DFT results

| compound | system | theory | remark | electric quadrupole coupling constant C_Q of the O-17 nucleus [MHz] |
|---|---|---|---|---|
| amorphous InGaZnO4 of low density (5.24 g/cm³) | O atom (bonded to 1 In, 1 Ga and 1 Zn; 2.82 Å from the defect) at an O vacancy holding two H (charge +2; as one H on metal and a hydroxyl; the missing O was bonded to 2 Ga and 1 Zn; nearest metals Ga at 1.8 Å, Zn at 2.0 Å, Ga at 2.7 Å, Zn at 3.1 Å and Zn at 3.6 Å) | HSE06 on r²SCAN geometries | such values missed their lab check; a learned potential made the glass | 5.84 |